r²SCAN predicts that L12 Ni3Cr [Pm-3m, no. 221] (-1% strain applied along the [001] axis) has a magnetization M of 0.55 μB/atom.
PBEsol gives orthorhombic Ag4AuPd3Sc4 [Imm2, no. 44] an atomic volume of 17.4 Å3/atom.
PBEsol gives ε-Ti2N [P42/mnm] (-2% biaxial strain in the (110) plane) (remark: without LO-TO splitting) a highest Γ-point phonon frequency of 710 cm⁻¹.
PBEsol gives rhombohedral VCuN2 [R-3m, no. 166] a ΔE_f of -0.20 eV per atom.
PBEsol predicts that trigonal Y2LaNO2 [P-3m1, no. 164] has an electrical resistivity at 300 K of 20.7 μΩ cm.
DD-r²SCANH gives cubic AlLiCs2Cl6 [Fm-3m, no. 225] ((111) in-plane biaxial strain of +2.25%, no out-of-plane cell relaxation) a computed band gap of 7.28 eV.
MACE-MPA-0+D3(BJ) (machine-learned potential) gives monoclinic ordered Zr0.5Ti0.5Se2Br2 [C2, no. 5] a B_0 of 26 GPa.
PET-MAD-S 1.6 (machine-learned potential) predicts that orthorhombic ordered YRh2Al0.5Ga1.5 [Amm2, no. 38] has a polycrystalline transverse sound velocity of 2.494 km s⁻¹ and a Θ_D (elastic) of 320.3 K.
PBEsol on HSE06 bands + spin-orbit coupling gives rhombohedral Hf3N4 (hafnium(IV) nitride) [R-3m, no. 166] an electron mobility (directional average, 300 K) of 77.98 cm²/Vs, a basal-plane electron mobility at 300 K of 83.09 cm²/Vs, a 300 K electron mobility along the crystallographic c-axis of 67.75 cm²/Vs, an isotropically averaged hole mobility (T = 300 K) of 220.1 cm²/Vs, a μ_h (⊥ c, 300 K) of 196.2 cm²/Vs and a μ_h (∥ c, 300 K) of 267.9 cm²/Vs.
r²SCAN predicts that trigonal VNb2Zr2N5 [P3m1, no. 156] has an electrical resistivity at 300 K of 42.0 μΩ cm.
r²SCAN gives tetragonal Ga2AgPTe2 [I-4m2, no. 119] an atomic volume of 26.8 Å3/atom.
LDA gives InPbCrF6 [P3] an electron effective mass m* of 1.11 m_0.
PET-MAD-S 1.6 (machine-learned potential) gives W4Si3C [Fmm2] a G_Hill of 119.8 GPa, a Young's modulus (Voigt–Reuss–Hill average) of 304.3 GPa, a highest Gamma-point phonon wavenumber of the calculated cell of 510.6 cm⁻¹, a ΔE_mix vs. P-6m2 WC and P-6m2 WSi of 258.3 meV/atom, a Voigt-Reuss-Hill Poisson ratio ν_VRH of 0.270 and an isotropic aggregate V_P of 5.522 km s⁻¹.
PBEsol gives orthorhombic B3N2P [Imm2, no. 44] a computed band gap of 0.47 eV.
N12 predicts that trigonal Hf2O [P-3m1, no. 164] (same cell size and shape as Ti2O) has a computed band gap of 0.00 eV.
HSEsol gives Ba2InSi3 [Cm] a D(E) averaged from about 0.2 eV below to about 0.2 eV above E_F of 0.265 states/eV per atom.